First-principles data

We ran DFT-PBE on orthorhombic KLaZr2O6 (#25) (remark: without LO-TO splitting) and found that its highest optical phonon frequency at Γ is 721 cm⁻¹.
We ran DFT-PBE on rhombohedral GaBAsSb (#160) (on the lattice of InBAsSb) (remark: without LO-TO splitting) and found that its highest optical phonon frequency at Γ is 518 cm⁻¹.
When cubic YZr3 (#221) is calculated with MACE-MPA-0 (machine-learned potential) (remark: without LO-TO splitting), the highest optical phonon frequency at Γ is 105 cm⁻¹.
When Ga2TeSe (R3m) (-1% biaxial strain in the (0001) plane) is calculated with PBE+D3(BJ) (remark: without LO-TO splitting), the highest optical phonon frequency at Γ is 292 cm⁻¹.
When CuPt-ordered Ga0.5Al0.5As is calculated with DFT-r2SCAN (remark: without LO-TO splitting), the highest optical phonon frequency at Γ is 364 cm⁻¹.
When orthorhombic RuIn2 (#70) is calculated with DFT-PBEsol (remark: without LO-TO splitting), the highest optical phonon frequency at Γ is 226 cm⁻¹.
We ran MACE-MPA-0 (machine-learned potential) on NbIr6Ge6 (P6/mmm) (remark: without LO-TO splitting) and found that its highest optical phonon frequency at Γ is 280 cm⁻¹.
When tetragonal AgCoAl (#107) (+4.5% biaxial strain in the (001) plane) is calculated with DFT-PBEsol (remark: without LO-TO splitting), the highest optical phonon frequency at Γ is 297 cm⁻¹.
When B1 YS is calculated with PET-OMAD-S (machine-learned potential) (remark: without LO-TO splitting), the highest optical phonon frequency at Γ is 295 cm⁻¹.
We ran PBE+D3(BJ) on tetragonal Al2NP (#115) (remark: without LO-TO splitting) and found that its highest optical phonon frequency at Γ is 538 cm⁻¹.
When rhombohedral Ga4AlNP4 (#160) is calculated with PET-OMat-S (machine-learned potential) (remark: without LO-TO splitting), the highest optical phonon frequency at Γ is 563 cm⁻¹.
We ran DFT-PBEsol on rhombohedral ScAlO3 (#161) (+3% biaxial strain in the (0001) plane) (remark: without LO-TO splitting) and found that its highest optical phonon frequency at Γ is 662 cm⁻¹.